Computed values

When K2Zn3H8 (P21/c) is calculated with hybrid DFT (HSE06), the calculated band gap is 4.70 eV.

We ran r2SCAN+rVV10 on Rb4ZnTe5 (Ibam, no. 72) and found that its calculated band gap is 1.45 eV.

When Mg4NiTe4 (R3m) is calculated with r2SCAN+rVV10, the calculated band gap is 0.72 eV.

When WBSe3 (P-3m1) is calculated with rev-vdW-DF2, the calculated band gap is 1.02 eV.

We ran hybrid DFT (HSE06) on SiC (Pm-3n) and found that its calculated band gap is 2.85 eV. In the lab, SiC (phase not stated) shows a band gap of 2.3 eV (298 K, one of two polymorphs).

We ran hybrid DFT (HSE06) on La3Ga3Al2O12 (Ia-3d, no. 230) and found that its calculated band gap is 5.02 eV.

When Th2Pd6Be (Fm-3m) is calculated with DFT (r2SCAN), the calculated band gap is 0.00 eV.

We ran hybrid DFT (HSE06) on CeThO4 (Pmmn, no. 59) and found that its calculated band gap is 3.49 eV.

When MgZnTeSe (R3m) is calculated with hybrid DFT (HSE06), the calculated band gap is 2.10 eV.

We ran DFT (r2SCAN) on Li2BiCu4O8 (I4/mmm, no. 139) and found that its calculated band gap is 0.00 eV.

When Cs3Sc8Th3Se16 (R-3m, no. 166) is calculated with DFT-PBEsol, the calculated band gap is 0.00 eV.

We ran hybrid DFT (HSE06) on LuRhO3 (R-3, no. 148) and found that its calculated band gap is 3.45 eV. Measurements on LuRhO3 (perovskite, Pnma) find a band gap of 2.2 eV (approximate value).

When YBiSn2O7 (Imma, no. 74) is calculated with r2SCANh, the calculated band gap is 4.19 eV.

When rhombohedral perovskite KNbO3 is calculated with hybrid DFT (HSE06), the calculated band gap is 3.90 eV.

When Th2SiTe2 (P-3m1, no. 164) is calculated with hybrid DFT (HSE06), the calculated band gap is 0.23 eV.

We ran hybrid DFT (HSE06) on Li4Mg4Ge3Se12 (Pc) and found that its calculated band gap is 2.78 eV.

When Bi7As9O24 (P1, no. 1) is calculated with DFT (r2SCAN), the calculated band gap is 3.21 eV.

When Mg3Ti2O7 (P-1, no. 2) is calculated with hybrid DFT (HSE06), the calculated band gap is 4.80 eV.

We ran HSE06+D3 on HgZnGeS4 (I-4, no. 82) and found that its calculated band gap is 2.59 eV.

We ran DFT (r2SCAN) on Zr7AgGa2 (P4/mmm) and found that its calculated band gap is 0.00 eV.

When NaLiMgSiTe4 (I-4, no. 82) is calculated with r2SCAN+rVV10, the calculated band gap is 1.84 eV.

When Ba5SrPb2Ti3SnO18 (Cm, no. 8) is calculated with DFT (r2SCAN), the calculated band gap is 1.44 eV.

We ran hybrid DFT (HSE06) on MgS (P4mm, no. 99) and found that its calculated band gap is 1.20 eV.

We ran hybrid DFT (HSE06) on SrMn15TeS15 (R3m, no. 160) and found that its calculated band gap is 2.56 eV.